Calculated properties

PBE+D3(BJ) predicts that Pt₃S₂Se₄ (space group C2/m, monoclinic) has an average interlayer spacing of 4.790 Å.
PBEsol predicts that gold monosulfide (space group P6₃mc, hexagonal) has a mean density of states in a window of roughly ±0.2 eV centred on E_F of 0.697 states/eV per atom and a mean Fermi speed of 4.652 10⁵ m/s.
PBE gives the (1 1 0) facet of chalcopyrite zinc silicon phosphide (space group I-42d, tetragonal) (9.5 Å film) (remark: doubtful: it includes the strain energy of another functional's geometry) a specific surface energy of 0.82 J/m².
r2SCAN predicts that the (110) surface of D03 Fe3Ga (space group Fm-3m) (6.0 Å film) has a work function of 4.76 eV.
vdW-DF-C09 gives L10-ordered GaMn a mean density of states in a window of roughly ±0.4 eV centred on E_F of 0.531 states/eV per atom, a DOS spin polarization near E_F of -29.72 % and a largest local spin magnetic moment μ_spin of 2.474 μB.
MACE-MPA-0 (machine-learned potential) gives the (1 0 0) facet of B₂CoNi (space group C2/m, monoclinic) (10.8 Å film) a specific surface energy of 2.28 J/m².
r2SCAN+D3(BJ) gives a 2D sheet of ordered W₀.₅Mo₀.₅SSe (space group Cm, monoclinic) (2 layers) (remark: doubtful) a VBM depth below vacuum of 4.61 eV.
rev-vdW-DF2 predicts that a neutral Be vacancy in SiS2-type beryllium bromide (30-atom cell) has a total spin moment per cell of 2.003 μB and a largest local spin magnetic moment μ_spin of 0.390 μB.
PBE predicts that a neutral O interstitial in stishovite (SiO2) (space group P42/mnm) (24-atom cell) has a max. displacement of host atoms of 0.579 Å.
PBE predicts that the (1 1 0) facet of Al₂RhRu (space group P4/mmm, tetragonal) (4.2 Å film) (remark: doubtful: it includes the strain energy of another functional's geometry) has a specific surface energy of 2.24 J/m².
r2SCAN+D3(BJ) gives a S substitutional on I in CdI2-type magnesium iodide (1 in 18) a total spin moment per cell of 0.999 μB and a largest local spin magnetic moment μ_spin of 0.454 μB.
HSE06 predicts that a neutral O vacancy (2-fold site) in benitoite-type BaO₉Si₃Ti (28-atom cell) has a calculated largest gap near E_F of 3.943 eV and a calculated energy gap between occupied and unoccupied states of 3.943 eV.
PBE+D3(BJ) predicts that a 2D sheet of BiSbTe₃ (space group R3m, rhombohedral) (1 layer) (remark: doubtful) has a VBM depth below vacuum of 5.09 eV.
r2SCAN gives α-titanium (space group P6₃/mmc, hexagonal) a mean density of states in a window of roughly ±0.4 eV centred on E_F of 1.070 states/eV per atom.
MACE-MPA-0 (machine-learned potential) gives the (0 1 0) facet of ordered Zr₀.₅Ti₀.₅Si (space group Pmn2₁, orthorhombic) (20.1 Å film) a specific surface energy of 2.24 J/m².
EAM (force field) gives the (0 1 0) facet of Al₃CoNi₂ (space group Cmmm, orthorhombic) (6.1 Å film) a specific surface energy of 1.28 J/m².